First-principles data

## [Au(C2H6NO)(H2O)2]²⁺ in aqueous solution, square planar, singlet, ligand bound by 1 alcohol O and 1 amine N; ligand, in any protonation state: ethanolamine
ωB97M-V/SMD//B3LYP-D4 with no outer waters results
Wiberg index of the Au–O_alc bond to the ligand: 0.61
Au-N(amine) bond order (Wiberg): 0.52
Au–O_w Wiberg bond index (min): 0.27
greatest Au–O_w Wiberg index among the water ligands: 0.28